Computed values

[hybrid DFT (HSE06)] quartz (SiO2) in P3221, no. 154, pair made of a F atom occupying an O lattice site and an As atom occupying a Si lattice site, charge -1, spin 1/2, about C1 symmetry, nucleus: O with 1 Si at 1.58 Å and 1 As at 1.90 Å, part of the defect, 1.9 Å from the atom with the most spin (remark: this charge is never the stable one): PAW-sphere p spin population of the atom = 0.050 electrons